Calculated properties

crystal	system	functional	remark	incremental reaction energy per molecule from 0 to 0.9 molecules per nm² [eV]	incremental reaction energy per molecule from 0.9 to 1.7 molecules per nm² [eV]	incremental reaction energy per molecule from 1.7 to 2.6 molecules per nm² [eV]	incremental reaction energy per molecule from 2.6 to 3.4 molecules per nm² [eV]	incremental reaction energy per molecule from 3.4 to 4.3 molecules per nm² [eV]
amorphous Si3N4 with 4.3 NH2 and 4.3 NH per nm²	inhibitor layer of benzenethiol (bound by PhSH + NH2* → C6H5S* + NH3), 1.16 nm² cell	ωB97M-V//r2SCAN+rVV10	r2SCAN+rVV10 missed its lab check on layers' densities and losses; one patch of a glass that a learned potential made; the slab has a lower form; this layer may not form	-0.49	-0.47	-0.39	0.02	0.85